DFT results

PET-OMAD-S (machine-learned potential) run on HfAgCuIn intermetallic [#216] finished: lowest optical phonon frequency at Γ (imaginary shown as negative) = 116.5 cm-1
DFT (PBEsol) run on lead cadmium sulfide Pb4CdS5 [#79] finished: lowest optical phonon frequency at Γ (imaginary shown as negative) = 47.51 cm-1
DFT (PBEsol) run on Ti2CSb [#166] finished: lowest optical phonon frequency at Γ (imaginary shown as negative) = 97.24 cm-1
DFT (PBEsol) run on Sr3Cu2In4 intermetallic [#12] finished: lowest optical phonon frequency at Γ (imaginary shown as negative) = 42.55 cm-1
PET-MAD-S 1.6+D3(BJ) (machine-learned potential) run on W4MoS6Te4 [#8] finished: lowest optical phonon frequency at Γ (imaginary shown as negative) = 48.30 cm-1
DFT (PBEsol) run on strontium lanthanum silicide SrLaSi4 [#119] finished: lowest optical phonon frequency at Γ (imaginary shown as negative) = 119.9 cm-1
SevenNet-l3i5 (machine-learned potential) run on iron gold antimonide FeAuSb4 [#10] finished: lowest optical phonon frequency at Γ (imaginary shown as negative) = 49.63 cm-1
PET-MAD-S 1.6 (machine-learned potential) run on Cd2HgSSe2 [#36] finished: lowest optical phonon frequency at Γ (imaginary shown as negative) = 28.32 cm-1
PET-OMAD-S (machine-learned potential) run on TaPt2Pd intermetallic [#59] finished: lowest optical phonon frequency at Γ (imaginary shown as negative) = 90.24 cm-1
SevenNet-l3i5 (machine-learned potential) run on V11Fe intermetallic [#71] finished: lowest optical phonon frequency at Γ (imaginary shown as negative) = 76.43 cm-1
DFT (PBEsol) run on calcium platinum germanide CaPtGe [#44] finished: lowest optical phonon frequency at Γ (imaginary shown as negative) = 77.42 cm-1
PET-OMAD-S (machine-learned potential) run on magnesium tin telluride MgSn5Te6 [#12] finished: lowest optical phonon frequency at Γ (imaginary shown as negative) = 44.23 cm-1